Q: What does r2SCAN+rVV10 give for 2L H-WTe2 (parallel, AbA BcB → AbA CaC sliding) (stacking written from the bottom layer up, anion sites capitalized) (remark: not checked against measurements)?
A: The single-layer 2D elastic constant C11 is 98.0 N/m and the single-layer 2D elastic constant C12 is 16.8 N/m.

Task: estimate the r2SCAN+rVV10 result for a CdCl2 bilayer with antiparallel layers shifting laterally from AbC AcB to AbC BaC stacking order (stacking written from the bottom layer up, anion sites capitalized) (remark: not checked against measurements).
Answer: single-layer 2D elastic constant C11 33.0 N/m and single-layer 2D elastic constant C12 10.6 N/m